GGA-PBEsol run on Sn5 cluster adsorbed on clean GaAs(110), most stable cluster geometry obtained, surface reaction not included (remark: the same calculation in r2SCAN+rVV10 missed its lab check; the flat form isn't level) finished: binding energy per atom against isolated adatoms (positive if bound) = 0.40 eV, energy to detach one atom as an isolated adatom = 0.69 eV, energy to split into adsorbed clusters of 3 and 2 atoms = 0.99 eV
r2SCAN+rVV10 run on adsorbed 6-atom Mn cluster on hydroxylated monoclinic-phase HfO2(-111) carrying 2.3 terminal and 2.3 bridging OH per nm², most stable cluster geometry obtained, surface reaction not included (remark: this method missed its lab check; rests on an intact structure that is metastable against reacting with the surface) finished: binding energy per atom against isolated adatoms (positive if bound) = 0.69 eV, energy to detach one atom as an isolated adatom = 1.09 eV, binding energy per atom against free atoms (positive if bound) = 2.05 eV, energy to split into adsorbed clusters of 4 and 2 atoms = 0.76 eV, energy to split into adsorbed clusters of 3 and 3 atoms = 1.33 eV
GGA-PBEsol run on Fe_2 cluster on α-cristobalite SiO2(101) (2.4 OSiMe3/nm², 2.4 OH/nm²), most stable cluster geometry obtained, surface reaction not included (remark: the same calculation in r2SCAN+rVV10 missed its lab check; may include a change of the surface itself; an atom lies within the surface; rests on an intact structure that is metastable against reacting with the surface; the flat form isn't level) finished: binding energy per atom against isolated adatoms (positive if bound) = 1.32 eV, energy to detach one atom as an isolated adatom = 2.64 eV, energy per atom relative to the bulk metal = 3.68 eV, binding energy per atom against free atoms (positive if bound) = 1.98 eV
RPBE run on a 2-atom Ni cluster on bare C54-TiSi2(001), lowest form found, including any reaction with the surface (remark: the same calculation in r2SCAN+rVV10 missed its lab check; may include a change of the surface itself; it reacts with the surface, and a lower structure may well be missing; the thin slab distorts; the surface is metastable, as it has a lower form) finished: binding energy per atom against isolated adatoms (positive if bound) = 0.08 eV
r2SCAN+rVV10 run on Sn5 cluster adsorbed on clean ZrN(100), most stable cluster geometry obtained, surface reaction not included (remark: this method missed its lab check) finished: binding energy per atom against isolated adatoms (positive if bound) = -0.20 eV, energy to detach one atom as an isolated adatom = -0.11 eV, binding energy per atom against free atoms (positive if bound) = 3.69 eV, energy to split into adsorbed clusters of 3 and 2 atoms = -0.13 eV